Calculated properties

Formula & Space group & System & Method & Remark & Result \\
\hline
4H-gallium selenide & - & 300 K & r²SCAN+rVV10 & - & median vg of heat-carrying phonons along the direction of lowest κ 1.2 km s⁻¹; median relaxation time of heat-carrying phonons along the lowest-κ direction 92 ps \\
Li(O₂)₄ & R-3m & - & r²SCAN+rVV10 & - & pressure coefficient dω/dp of the highest optical phonon -0.2 cm-1/GPa; mode Grüneisen parameter of the highest-frequency phonon 0.00; γ_min for phonon modes with ω ≥ 50 cm-1 -0.01; bulk modulus 23 GPa \\
SrCa₂ZnF₈ & P2/m & - & DFT (r2SCAN) & - & frequency ω of the strongest infrared-active mode 259 cm⁻¹; IIR of the strongest band 693 km/mol; total infrared intensity 2994 km/mol; ωLO,max 460 cm⁻¹ \\
CuZnPtO₄ & Imma & - & r²SCAN and HSE06 & - & frequency ω of the strongest infrared-active mode 546 cm⁻¹; IIR of the strongest band 943 km/mol; total infrared intensity 3025 km/mol; ωLO,max 668 cm⁻¹ \\
Y₂CuO₄ & I4/mmm & - & r²SCAN and HSE06 & - & ωLO,max 701 cm⁻¹ \\
BaY2NiO5 & Immm & at 300 K & r²SCAN+U & - & median free path ℓ of the phonons that carry heat 7.5 nm; κ-weighted median phonon speed 2.8 km s⁻¹; median phonon lifetime (heat-carrying modes) 3.3 ps \\
La₂NiPtP₂ & P-6m2 & - & DFT (r2SCAN) & - & temperature coefficient of resistance (TCR) at 300 K 0.36 % per K; resistivity ρ at T = 77 K 7.2 μΩ-cm; 300 K resistivity of a 8 nm line along the most conductive of the three axes 50 μΩ-cm; electronic mean free path λ at T = 300 K weighted by contribution to the current 7.1 nm; transport relaxation time τtr (Drude model, 300 K) 15 fs; electronic heat conductivity λe at 300 K by the Wiedemann–Franz–Lorenz law 18 W/(m K) \\
Ba₃Er₄O₉ & R32 & - & DFT (r2SCAN) & - & barium phonon band centre 92 cm⁻¹; erbium phonon band centre 150 cm⁻¹; oxygen phonon band centre 353 cm⁻¹ \\
Mg(AsF6)2 & P-1 & electrons & r²SCAN with spin–orbit coupling & - & maximum PF/τ at 300 K 3.9 ×10¹⁰ W/(m K² s); maximum PF/τ at 600 K 10 ×10¹⁰ W/(m K² s); maximum PF/τ at 900 K 16 ×10¹⁰ W/(m K² s) \\
lead metavanadate & C2/m & negative charge carriers (e⁻) & r²SCAN with spin–orbit coupling & The electrons are so heavy that they may hop rather than move in bands, which the calculation assumes & maximum PF/τ at 300 K 13 ×10¹⁰ W/(m K² s); maximum PF/τ at 600 K 16 ×10¹⁰ W/(m K² s); maximum PF/τ at 900 K 15 ×10¹⁰ W/(m K² s) \\
Al2Te5 & C2/m & at 600 K & r²SCAN+rVV10 & - & lattice thermal conductivity (kL) 1.5 W/(m K); monoisotopic lattice thermal conductivity 1.5 W/(m K); lattice thermal conductivity at a grain size of 100 nm 1.2 W/(m K); lattice thermal diffusivity 1.2 mm²/s; isochoric volumetric heat capacity 1.26 MJ/(m³ K); heat-capacity-weighted phonon–phonon linewidth in per cent of frequency 4.5 \\
Sb₂AsSe₂ & C2/m & negative charge carriers (e⁻) & r²SCAN with spin–orbit coupling & The undoped crystal's own electrons and holes change the coefficient by 10 μV/K or more up to 10¹⁸ per cm³ at 300 K, up to 10¹⁹ at 600 K and up to 10²⁰ at 900 K, and the second set's often at heavier doping and lower temperature too. Those values hang on the gap, and on giving electrons and holes the same relaxation time. r2SCAN usually makes a gap too narrow. HSE06 gives these bands a gap of 0.29 eV & Seebeck coefficient (1e+18 cm⁻³ doping, 600 K) -107 μV/K; Seebeck coefficient (1e+19 cm⁻³ doping, 600 K) -178 μV/K; Seebeck coefficient (1e+20 cm⁻³ doping, 600 K) -122 μV/K \\
Zn₂GeSiAs₄ & I-42m & free holes & HSE06 with spin–orbit coupling & - & Seebeck coefficient (1e+18 cm⁻³ doping, 900 K) -59 μV/K; Seebeck coefficient (1e+19 cm⁻³ doping, 900 K) 259 μV/K; Seebeck coefficient (1e+20 cm⁻³ doping, 900 K) 237 μV/K; Seebeck coefficient (1e+21 cm⁻³ doping, 900 K) 108 μV/K \\
Gd₂HfO₅ & Pnma & 600 K & DFT (r2SCAN) & - & a-axis κph within one 100 nm crystallite 1.8 W/(m K); b-axis lattice thermal conductivity of a single 100 nm grain 3.5 W/(m K); intragrain lattice thermal conductivity along c for a grain size of 100 nm 1.8 W/(m K) \\
Sr₃TaAs₃O & Pnma & 300 K & r²SCAN+rVV10 & - & frequency below which phonons contribute 50% of κL in 100 nm grains 50 cm⁻¹; frequency below which phonons contribute 90% of κL in 100 nm grains 97 cm⁻¹ \\
Mg2Mn2Ta2O9 & P-3c1 & - & r²SCAN+U and HSE06 & - & ωLO,max 794 cm⁻¹ \\